First-principles data

| Compound | Space group | Case | Functional | Remark | Anisotropic HFCC b(⁴⁷Ti) in A∥ = A$_{iso}$ + 2b [MHz] |
|---|---|---|---|---|---|
| β-N$_4$Si$_3$ | - | interstitial Ti atom ($\mathrm{Ti_{i}}$), charge 0, spin 1, about Ci symmetry, nucleus: Ti with 6 N at 2.44 to 2.46 Å and 6 Si at 2.71 to 2.81 Å, part of the defect and with the most spin | PBEsol on HSE06 geometries | transition-metal guests' couplings missed their lab check; this charge is never the stable one; the orbital term is left out, and may be large | 4.17 |
| rutile TiO2 | P42/mnm | interstitial H next to interstitial H, charge 0, spin 1, about C1 symmetry, nucleus: Ti with 6 O at 1.99 to 2.04 Å, 5.46 Å from the atom with the most spin | PBEsol on HSE06 geometries | hardly checked against measurements for such a metal; the orbital term is left out, and may be large | 3.13 |
| C | Fd-3m | Ti on C's site, charge -1, spin 1/2, about D2d symmetry, nucleus: Ti with 12 C at 1.85 to 2.58 Å, part of the defect and with the most spin | hybrid DFT (HSE06) | transition-metal guests' couplings missed their lab check; the orbital term is left out, and may be large | 12.0 |
| monoclinic HfO$_2$ | P2$_1$/c, no. 14 | interstitial H atom next to a Ti atom occupying a Hf lattice site ($\mathrm{H_{i}}$–$\mathrm{Ti_{Hf}}$), charge 0, spin 1/2, about C1 symmetry, nucleus: Ti with 7 O at 2.08 to 2.20 Å and 1 H at 2.20 Å, part of the defect and with the most spin | hybrid DFT (HSE06) | transition-metal guests' couplings missed their lab check; the orbital term is left out, and may be large | 17.7 |
| 4H-CSi | - | Ti atom occupying a Si lattice site ($\mathrm{Ti_{Si}}$), 4H polytype, charge -1, spin 1/2, on the quasi-cubic site of Si, about C1 symmetry, nucleus: Ti with 4 C at 2.02 to 2.12 Å, part of the defect and with the most spin | PBEsol on HSE06 geometries | transition-metal guests' couplings missed their lab check; not fully relaxed; sensitive to the k-mesh; the orbital term is left out, and may be large | 8.42 |
| hexagonal GaN | - | interstitial Ti atom ($\mathrm{Ti_{i}}$), charge +1, spin 3/2, about C3v symmetry, nucleus: Ti with 6 N at 2.18 to 2.38 Å and 6 Ga at 2.34 to 2.56 Å, part of the defect and with the most spin | DD-PBE0 on HSE06 geometries | transition-metal guests' couplings missed their lab check; the ground state is unsure; the orbital term is left out, and may be large | -0.47 |